Simulation summary

At the rev-vdW-DF2 level, TiPtTe4 (space group P2/m) shows an atomic volume of 26.6 Å3/atom.
At the r²SCAN level, AlBiTe (space group Pnma) shows a computed energy gap of 1.07 eV.
According to r²SCAN+SOC, RaO (space group P6_3/mmc) (remark: doubtful) has a directionally averaged hole effective mass (harmonic mean) of 0.863 m₀.
According to GGA-PBEsol, SrLa2Cu3Ag3 (space group P-62m) (-1.6% uniaxial deformation along [11-20]) has a density of electronic states g(E) within roughly 0.2 eV on either side of the Fermi level of 0.637 states/eV per atom, an E_strain of 0.766 meV/atom and a uniaxial stress (tension positive) of -0.723 GPa.